Simulation summary

| crystal | space group | case | theory | remark | Hf-177 isotropic HFCC [MHz] | axial hyperfine constant b of hafnium-177 with A∥ = a + 2b [MHz] |
|---|---|---|---|---|---|---|
| monoclinic HfO$_2$ | P2$_1$/c, no. 14 | Mn dopant on a Hf site, charge -2, spin 5/2, about C1 symmetry, nucleus: Hf with 7 O at 1.96 to 2.28 Å, 3.83 Å from the atom with the most spin | HSE06 | hardly checked against measurements for such a metal; the isotropic part lacks core polarization | 2.16 | 0.11 |